Calculated properties

DFT (PBEsol) gives orthorhombic Na2CuBi (space group Cmcm) (remark: without LO-TO splitting) a highest phonon wavenumber at q = 0 (without LO–TO splitting) of 223 cm⁻¹.

SevenNet-0 (machine-learned potential) gives rhombohedral LiSmS2 (space group R-3m) (remark: without LO-TO splitting) a highest phonon wavenumber at q = 0 (without LO–TO splitting) of 269 cm⁻¹.

DFT (PBEsol) gives TaNb2N3 (space group P4/mmm) (remark: without LO-TO splitting) a highest phonon wavenumber at q = 0 (without LO–TO splitting) of 556 cm⁻¹.

r2SCAN meta-GGA gives trigonal Ti2N (space group P-3m1) (+2.4% shear strain between [11-20] and [1-100]) (remark: without LO-TO splitting) a highest phonon wavenumber at q = 0 (without LO–TO splitting) of 593 cm⁻¹.

HSE06 hybrid DFT predicts that cubic Co2AlSi (space group Fm-3m) (+1.6% biaxial strain in the (110) plane, other dimensions held) (remark: without LO-TO splitting) has a highest phonon wavenumber at q = 0 (without LO–TO splitting) of 362 cm⁻¹.

PET-MAD-S 1.6 (machine-learned potential) predicts that SnZrCl6 (space group R-3) (+1.6% uniaxial strain along [0001]) (remark: without LO-TO splitting) has a highest phonon wavenumber at q = 0 (without LO–TO splitting) of 322 cm⁻¹.

PBEsol+D3 predicts that KMg4As3 (space group R-3m) (on the lattice of KMg4Sb3) (remark: without LO-TO splitting) has a highest phonon wavenumber at q = 0 (without LO–TO splitting) of 330 cm⁻¹.

DFT (PBEsol) gives tetragonal YNi2In4 (space group I4/mmm) (remark: without LO-TO splitting) a highest phonon wavenumber at q = 0 (without LO–TO splitting) of 206 cm⁻¹.